Simulation summary

ZnWO4 (P21/c), (001) surface, 7.7 Å film | DFT-r2SCAN | VBM depth below vacuum: 7.41 eV
Cr3GaN (R-3m, rhombohedral), Cd-on-Ga substitution (Cd_Ga), on 1 of 7 sublattice sites | DFT-r2SCAN | substitution energy: 1.39 eV
ThCr2Si2-type ErFe2Ge2, (100) face, 5.9 Å slab | DFT-PBEsol (remark: doubtful) | surface formation energy: 1.83 J/m²
LaH2I (R-3m, rhombohedral), 2D sheet, 1-layer | MGGAC | electron affinity χ: 3.86 eV
VTiTaO6 (P42nm, tetragonal) | DFT-r2SCAN | max. atomic spin moment m_s: 1.580 Bohr magnetons
Fe2Co3 (I4/mmm, tetragonal), neutral Fe antisite on the Co site (Fe_Co) (8-fold site), 25-atom cell, Fe-rich growth conditions | DFT-PBEsol | formation energy: 0.06 eV
CuGa2Te4 (I-42m, tetragonal), (101) face, 10.3 Å slab | HISS | electronic DOS in a window of about ±0.2 eV centered on the Fermi energy: 0.518 states/eV per atom
K2PdF3Cl (Amm2, orthorhombic), Cu-on-Pd substitution (Cu_Pd), on 1 of 4 sublattice sites | DFT-HSE06 | substitution energy: -0.61 eV
CaY4Pt5, (101) surface slab, ~10 Å thick ({510} of the parent cubic lattice) | DFT-HSE06 | electronic DOS in a window of about ±0.2 eV centered on the Fermi energy: 0.435 states/eV per atom
ScAlGe, (100) film, about 8 Å thick (on the ordered crystal's own axes), with In for the outermost Al | DFT-HSE06 | E_vac − E_F: 3.18 eV
Ag4Al3 (C2/m, monoclinic) | OFR2 (remark: doubtful: it includes the strain energy of another functional's geometry) | ΔE_f: -0.05 eV atom⁻¹
Ba8RhAu4 (R-3m, rhombohedral), neutral Rh antisite on the Au site (Rh_Au) (site 1 of 2), 26-atom simulation cell | SOGGA | electronic DOS in a window of about ±0.4 eV centered on the Fermi energy: 0.752 states/eV per atom
β′-MoO3, Zn-on-Mo substitution (Zn_Mo) (site 2 of 2), on 1 of 8 sublattice sites | TASK | M_tot per cell: 4 Bohr magnetons | max. atomic spin moment m_s: 1.376 Bohr magnetons
PuCl3 (P63/m, hexagonal), (0001) face, 8.3 Å slab | DFT-PBEsol | max. atomic spin moment m_s: 4.678 Bohr magnetons
Fe6SiGe2 (P31m, trigonal), neutral vacant Fe site (Vac_Fe) (13-fold site), 27-atom simulation cell | r2SCAN+rVV10 | electronic DOS in a window of about ±0.4 eV centered on the Fermi energy: 0.499 states/eV per atom | near-E_F spin polarization: -57.53 % | M_tot per cell: 37.13 Bohr magnetons | max. atomic spin moment m_s: 2.746 Bohr magnetons
ZnB2CrO6 (R-3, rhombohedral), neutral vacant Zn site (Vac_Zn), pure-element reservoirs, 40-atom supercell | r2SCAN+rVV10 (remark: doubtful: it includes the strain energy of another functional's geometry) | formation energy: 5.63 eV
In3Ga3P4Sb2 (Cm, monoclinic) | DFT (LDA) (remark: doubtful: it includes the strain energy of another functional's geometry) | mixing enthalpy with respect to Cm Ga3P2Sb and Cm In3P2Sb: 5.435 meV per atom
La5Co2Te (Fmmm, orthorhombic), Se-on-Te substitution (Se_Te), on 1 of 4 sublattice sites | DFT (LDA) (remark: doubtful: it includes the strain energy of another functional's geometry) | substitution energy: -0.41 eV
GeSi5C2 (P3m1), (11-20) surface, 5.0 Å film | mBEEF | electronic DOS in a window of about ±0.2 eV centered on the Fermi energy: 0.485 states/eV per atom
TaSiC2 (Cm, monoclinic), Ge-on-Si substitution (Ge_Si) (site 1 of 2), on 1 of 12 sublattice sites | OFR2 | electronic DOS in a window of about ±0.4 eV centered on the Fermi energy: 0.319 states/eV per atom
Ba2H3I (P-3m1) | DFT (LDA) | calculated direct band gap: 2.426 eV
K3NaS2O8 (P-3m1), neutral S vacancy, 28-atom cell | HSE06@PBE (remark: doubtful) | calculated widest band gap in the vicinity of the Fermi level: 3.216 eV
HfTaSnSe6 (P3m1), Nb substituting for Ta, 1 in 4 | PET-OMat-S (machine-learned potential) (remark: doubtful: it includes the strain energy of another functional's geometry) | substitution energy: -0.11 eV
Ta2W3S9Se (R3m, rhombohedral) | r2SCAN+rVV10 | lattice parameter along the a axis: 3.246 angstrom | unit-cell parameter c: 92.92 angstrom
LaCuIn3 (Fmm2, orthorhombic) | DFT-PBEsol | electronic DOS in a window of about ±0.4 eV centered on the Fermi energy: 0.354 states/eV per atom | G_Hill: 30.69 GPa | isotropic Young's modulus in the Voigt–Reuss–Hill (VRH) scheme: 80.58 GPa | Poisson's ratio from the Hill-averaged bulk and shear moduli: 0.313 | longitudinal sound speed in the polycrystalline material: 3.794 km s⁻¹ | v_t (polycrystal): 1.981 km s⁻¹
wurtz-stannite MgCu2SiSe4, Co-on-Cu substitution (Co_Cu), on 1 of 8 sublattice sites | PET-OMat-S (machine-learned potential) | substitution energy: 0.90 eV
BiGaO3 (Pnma, orthorhombic), (001) face, 10.8 Å slab | N12-SX (remark: doubtful: it includes the strain energy of another functional's geometry) | surface formation energy: 0.25 J/m²
HfZr2Co3 (P-3m1, trigonal), (10-10) face, 3.8 Å slab | DFT-HSE06 (remark: doubtful) | E_vac − E_F: 3.25 eV
PtNi2Cu5 (I4/mmm, tetragonal), (100) face, 7.2 Å slab | DFT-PBEsol | electronic DOS in a window of about ±0.2 eV centered on the Fermi energy: 1.001 states/eV per atom
ordered CaGe0.5Si0.5N2 (I-4, tetragonal), B-on-Si substitution (B_Si), on 1 of 4 sublattice sites | SOGGA (remark: doubtful: it includes the strain energy of another functional's geometry) | substitution energy: 3.42 eV
CrPd6Ga (P4/mmm, tetragonal), Co-on-Pd substitution (Co_Pd) (next to 4 Cr and 8 Pd), on 1 of 24 sublattice sites | DFT-PBEsol | lattice parameter along the a axis: 3.843 angstrom | unit-cell parameter c: 7.637 angstrom | mean dopant-site bond length (CN = 12): 2.664 angstrom | volume change per atom: -0.885 %
KRbAsOF5 (Imm2) | DFT-r2SCAN | incompressibility: 22 GPa